Calculated properties

Q: What does HSE06 give for Al2Cd5Te8 [I-4m2, #119]?
A: The calculated smallest direct band-gap energy Eg,dir is 1.89 eV, the calculated density is 5.32 g/cm^3 and the signed distance to the hull of all other phases (positive above) is 19 meV atom⁻¹.

Task: estimate the HSE06 result for Sr2Hf7O16 [R-3].
Answer: calculated smallest direct band-gap energy Eg,dir 6.34 eV and calculated Eg^SOC 6.14 eV